Calculated properties

| crystal | space group | system | method | result |
|---|---|---|---|---|
| Zr4CN3 | R-3m | - | DFT-r2SCAN | atomic volume 12 A^3/atom |
| Sc3Sb2Se | P-3m1 | - | DFT-r2SCAN | K0 74 GPa |
| MgHfN2 | R-3m | - | a fit to the RPA's screening (on r2SCAN's bands) | screening parameter 1.44 Å⁻¹ |
| ordered CdTe0.25Se0.75 | I-42m | - | r2SCAN+rVV10 | K0 51 GPa |
| ZnIn2Te4 (102) surface | I-4 | - | r2SCAN+rVV10 | surface energy per unit area 0.5 J m-2 |
| TiTa4W3 | Pmmm | - | Ziman's formula (on r2SCAN's electron-phonon coupling, with PBEsol's spin-orbit correction) | d ln ρe-ph/dT at T = 300 K (r2SCAN, SOC-corrected where applicable) 0.361 % per K |
| chalcopyrite CuAlS2 | I-42d | - | DFT-r2SCAN | ΔEf -1.0 eV per atom |
| InAsO3 | R3m | - | DFT-HSE06 | theoretical smallest direct gap 4.97 eV |
| Fe2NiB (112) surface | I-4 | - | DFT-r2SCAN | surface energy per unit area 2.5 J m-2 |
| Fe5Rh4Ge | C2/m | - | DFT-r2SCAN | shear elastic modulus 73 GPa; Young modulus 196 GPa |
| LiSrCd4 | P-6m2 | (20-21) surface | DFT-r2SCAN | surface energy per unit area 0.7 J m-2 |
| ZnAl4As4Se | R3m | - | HSE06, on the structure from r2SCAN+rVV10 | ion-clamped dielectric constant from the HSE06 hybrid functional 7.73 |